First-principles data

## HfSnS3Se, nanosheet
SCAN results
remark: doubtful: it includes the strain energy of another functional's geometry
enthalpy of mixing from the two-dimensional end members Sn2S3Se and Hf2S3Se of the same structure type: 56.91 meV atom⁻¹